| Crystal | Space group | System | Method | Remark | Result |
|---|---|---|---|---|---|
| AuNi5Se8 | F-43m | neutral Ni vacancy (4-fold site), 28-atom cell, from the pure elements | TM | doubtful: it includes the strain energy of another functional's geometry | energy of formation 0.24 eV |
| barium tungsten oxide (Ba3WO6) | C2/m | Se(O) center (3-fold site), sublattice concentration 1/24 | r2SCAN+D3(BJ)-ATM | doubtful: it includes the strain energy of another functional's geometry | substitution energy 2.65 eV |
| Hf3ZrC2N2 | C2/m | neutral C vacancy, 32-atom cell, from the pure elements | r2SCAN+D3(BJ) | doubtful: it includes the strain energy of another functional's geometry | energy of formation 2.22 eV |
| Y4Zn3Sn intermetallic | R-3m | (10-10) surface plane, 7.3 Å slab | HSE06 | - | work function 3.33 eV |
| Mo2CrRuN4 | P3m1 | (11-20) surface, 4.2 Å film | LDA | - | work function 4.38 eV |
| ordered NiTe0.5Se1.5 | R-3m | freestanding sheet, 2-layer-thick film | rVV10 | - | density of electronic states g(E) within roughly 0.2 eV on either side of the Fermi level 0.549 states/eV per atom |
| RbCO | Fmmm | - | RS-DDH | - | calculated energy gap 4.88 eV |
| magnesium zinc tin oxide (MgZnSnO4) | Imma | - | mBJ | - | calculated largest spacing between adjacent energy levels near the Fermi level 3.342 eV; calculated energy gap between occupied and unoccupied states 3.342 eV |
| rubidium molybdenum arsenide (Rb2Mo3As3) | P-6m2 | Cs(Rb) center (site 1 of 2), sublattice concentration 1/8 | BEEF-vdW | - | density of electronic states g(E) within roughly 0.4 eV on either side of the Fermi level 0.575 states/eV per atom |
| ordered Ge0.125Si0.875 | P2/c | P(Ge) center, sublattice concentration 1/4 | PBEsol | - | substitution energy 0.12 eV |
| Y3AsS2 | P-3m1 | (10-10) surface, 13.6 Å film | LDA | - | calculated energy gap 0.00 eV |
| Cr2GaC | R3m | - | PBEsol | - | heat of formation -0.20 eV per atom |